Simulation summary

At the SevenNet-l3i5 (machine-learned potential) level, WGa12 (space group Im-3, #204) shows a lowest q = 0 optical phonon frequency ν_opt (minus sign if imaginary) of 44.18 1/cm.

At the PBEsol level, WRu4Al3 (space group I4/mmm, #139) shows a lowest q = 0 optical phonon frequency ν_opt (minus sign if imaginary) of 131.9 1/cm.

At the r²SCAN+D3(BJ) level, C14H8N2 (space group P21) (at 3 GPa) (remark: doubtful: this method may have relaxed the cell to another structure than the given one) shows a lowest q = 0 optical phonon frequency ν_opt (minus sign if imaginary) of 41.46 1/cm.

At the PET-OMAD-S+D3(BJ) (machine-learned potential) level, AlGa3S4Br4 (space group Cm, #8) shows a lowest q = 0 optical phonon frequency ν_opt (minus sign if imaginary) of 42.76 1/cm.

At the r²SCAN level, Lu2InGaC2O2 (space group P3m1, #156) shows a lowest q = 0 optical phonon frequency ν_opt (minus sign if imaginary) of 62.92 1/cm.

At the PBEsol level, HfO2 (space group Fm-3m, #225) (cell parameters taken from AmO2) shows a lowest q = 0 optical phonon frequency ν_opt (minus sign if imaginary) of -82.44 1/cm.

At the PET-OMat-S+D3(BJ) (machine-learned potential) level, NaNbO3 (space group Pm-3m) (at 2 GPa) shows a lowest q = 0 optical phonon frequency ν_opt (minus sign if imaginary) of -157.9 1/cm.

At the SevenNet-0 (machine-learned potential) level, Li2YbErF8 (space group I-4) shows a lowest q = 0 optical phonon frequency ν_opt (minus sign if imaginary) of 82.58 1/cm.

According to PET-OMat-S (machine-learned potential), Sc2FeC2 (space group C2/m, #12) has a lowest q = 0 optical phonon frequency ν_opt (minus sign if imaginary) of 142.4 1/cm.

At the MACE-MPA-0 (machine-learned potential) level, KNaThCl6 (space group Cm) shows a lowest q = 0 optical phonon frequency ν_opt (minus sign if imaginary) of 38.59 1/cm.

According to PBEsol, CuBiO2 (space group P21/m, #11) has a lowest q = 0 optical phonon frequency ν_opt (minus sign if imaginary) of 65.29 1/cm.

At the PET-OMat-S (machine-learned potential) level, Cu4CdHgI8 (space group Amm2, #38) shows a lowest q = 0 optical phonon frequency ν_opt (minus sign if imaginary) of 24.88 1/cm.

At the MACE-MPA-0 (machine-learned potential) level, AuRuNiSi3 (space group Pm) shows a lowest q = 0 optical phonon frequency ν_opt (minus sign if imaginary) of 45.54 1/cm.

At the HSE06+D3 level, Cl (space group Cmce) (at 3 GPa) shows a lowest q = 0 optical phonon frequency ν_opt (minus sign if imaginary) of 51.85 1/cm.

At the PBEsol level, Y2PdMn3Ga4 (space group P-4m2, #115) shows a lowest q = 0 optical phonon frequency ν_opt (minus sign if imaginary) of 68.01 1/cm.

At the MACE-MPA-0 (machine-learned potential) level, Ta4Pd3Pt (space group Fmm2, #42) shows a lowest q = 0 optical phonon frequency ν_opt (minus sign if imaginary) of 39.27 1/cm.

According to SevenNet-0+D3(BJ) (machine-learned potential), Hf2PdS6 (space group P-1, #2) (remark: doubtful: it relaxed to a cell whose proportions differ from the given one's by over 8%) has a lowest q = 0 optical phonon frequency ν_opt (minus sign if imaginary) of 61.19 1/cm.

According to SevenNet-0 (machine-learned potential), SrCaHf2O6 (space group P4/mmm, #123) has a lowest q = 0 optical phonon frequency ν_opt (minus sign if imaginary) of -129.5 1/cm.

At the EAM (force field) level, Ti4FeNi3 (space group P4/mmm, #123) shows a lowest q = 0 optical phonon frequency ν_opt (minus sign if imaginary) of 101.8 1/cm.

At the PET-OMAD-S (machine-learned potential) level, Zr3Rh2Pt (space group P4/mmm, #123) shows a lowest q = 0 optical phonon frequency ν_opt (minus sign if imaginary) of 43.31 1/cm.

At the SevenNet-l3i5 (machine-learned potential) level, YGaCO (space group P63mc, #186) shows a lowest q = 0 optical phonon frequency ν_opt (minus sign if imaginary) of 83.72 1/cm.

According to PBEsol, Cr2FeN (space group P63/mmc, #194) has a lowest q = 0 optical phonon frequency ν_opt (minus sign if imaginary) of 79.28 1/cm.

According to rVV10, C3H5NO2 (space group P-1, #2) has a lowest q = 0 optical phonon frequency ν_opt (minus sign if imaginary) of 71.92 1/cm.

According to PET-OMat-S (machine-learned potential), In2SnBr4 (space group C2/m, #12) has a lowest q = 0 optical phonon frequency ν_opt (minus sign if imaginary) of 18.80 1/cm.

According to PBEsol, CdBe3S3Te (space group R3m, #160) has a lowest q = 0 optical phonon frequency ν_opt (minus sign if imaginary) of 83.78 1/cm.

According to PET-OMat-S (machine-learned potential), La6LuSe8 (space group Fm-3m, #225) has a lowest q = 0 optical phonon frequency ν_opt (minus sign if imaginary) of 61.98 1/cm.

According to LDA, SnZnO2 (space group P21/m, #11) has a lowest q = 0 optical phonon frequency ν_opt (minus sign if imaginary) of 69.09 1/cm.

At the r²SCAN level, U2Co3Al (space group P63/mmc, #194) shows a lowest q = 0 optical phonon frequency ν_opt (minus sign if imaginary) of 27.05 1/cm.

At the PET-OMat-S (machine-learned potential) level, Al7P2As3Bi2 (space group R3m, #160) shows a lowest q = 0 optical phonon frequency ν_opt (minus sign if imaginary) of 27.99 1/cm.

According to PBEsol, MnCoSn (space group I4mm, #107) has a lowest q = 0 optical phonon frequency ν_opt (minus sign if imaginary) of 153.0 1/cm.

At the SevenNet-0 (machine-learned potential) level, Ba2GaSnP (space group P21/m, #11) shows a lowest q = 0 optical phonon frequency ν_opt (minus sign if imaginary) of 43.52 1/cm.

According to MACE-MPA-0 (machine-learned potential), Zr4ZnCdN (space group P-1) has a lowest q = 0 optical phonon frequency ν_opt (minus sign if imaginary) of 48.02 1/cm.